DFT results

* YCuO3 (Pm-3m, No. 221): WC formation energy -1.91 eV per atom
* TlInCuCl2Br2 (Cmmm, No. 65): DFT (r2SCAN) (remark: doubtful: it includes the strain energy of another functional's geometry) formation energy -0.85 eV per atom
* UCoSb2 (P4/nmm, No. 129): hybrid DFT (HSE06) (remark: not the ground state; doubtful) formation energy -0.60 eV per atom
* Y2Pb (P4/nmm, No. 129): DFT-LDA formation energy -0.52 eV per atom
* Li2CdSn (Fm-3m): DFT (PBEsol) formation energy -0.35 eV per atom
* Cd2Sn2Se3Te (Amm2, No. 38): r²SCAN+rVV10 formation energy -0.37 eV per atom
* MnFe2Al4 (R-3m, No. 166): DFT-LDA (remark: not the ground state; doubtful: it includes the strain energy of another functional's geometry) formation energy -0.26 eV per atom
* Ru3Ni (P4/mmm, No. 123): PET-OMat-S (machine-learned potential) formation energy 0.15 eV per atom
* Ba3La6Fe2Co (P-31m, No. 162): DFT (r2SCAN) formation energy 0.24 eV per atom
* BaIrRhO6 (P-31m, No. 162): MACE-MPA-0 (machine-learned potential) formation energy -1.39 eV per atom
* MnCrB8 (P2/m, No. 10): PET-OMat-S (machine-learned potential) formation energy -0.28 eV per atom
* AgCuSnTe3 (P21/m): SOGGA formation energy -0.09 eV per atom
* RbKNb2O6 (Amm2, No. 38): rSCAN (remark: doubtful: it includes the strain energy of another functional's geometry) formation energy -2.77 eV per atom
* C8H6Cl2N2 (Pca21, No. 29): rVV10 formation energy -0.15 eV per atom
* Fe5Si (P4/mmm, No. 123): DFT (r2SCAN) formation energy -0.10 eV per atom
* Sr4GeTeSe4 (I4/m): PET-OMat-S (machine-learned potential) formation energy -1.59 eV per atom
* Ag7Al (P-1): DFT (PBEsol) formation energy -0.05 eV per atom
* ScNi2Cd (Fm-3m, No. 225): RPA@r²SCAN formation energy -0.28 eV per atom
* Ba4Te3S (Pm-3m, No. 221): PET-OMat-S (machine-learned potential) formation energy -1.81 eV per atom
* AgLuTe2 (R-3m, No. 166): DFT (r2SCAN) formation energy -0.95 eV per atom
* Hf4TiSe8Te2 (P3m1): PET-MAD-S 1.6 (machine-learned potential) (remark: doubtful: it includes the strain energy of another functional's geometry) formation energy -1.37 eV per atom
* LaPdSi2 (Cmcm, No. 63): PET-OMAD-S (machine-learned potential) formation energy -0.91 eV per atom
* KYIn2I6 (R3, No. 146): SevenNet-l3i5 (machine-learned potential) formation energy -1.17 eV per atom
* BAl2N2As (P3m1, No. 156): hybrid DFT (HSE06) (remark: doubtful: it includes the strain energy of another functional's geometry) formation energy -0.95 eV per atom
* CoPtV2Si4 (Pm, No. 6): DFT (r2SCAN) (remark: doubtful: it relaxed to a cell whose proportions differ from the given one's by over 8%) formation energy -0.38 eV per atom
* PbRu2S6 (P-31m, No. 162): hybrid DFT (HSE06) formation energy -0.35 eV per atom
* Ge4SSe2Te (R3m, No. 160): r²SCAN-L formation energy -0.15 eV per atom
* Rb3FeO4 (I4/mmm, No. 139): DFT-LDA (remark: doubtful: it includes the strain energy of another functional's geometry) formation energy -1.53 eV per atom
* BaAu4Bi4 (I4/m, No. 87): DFT (PBEsol) formation energy -0.24 eV per atom
* LaPdPtGe2 (C2, No. 5): r²SCAN+SOC (remark: doubtful: it includes the strain energy of another functional's geometry) formation energy -0.91 eV per atom
* MgLaZn2In (F222), F222 order: DFT (PBEsol) formation energy -0.35 eV per atom
* VCu (Pm-3m): DFT-LDA formation energy 0.33 eV per atom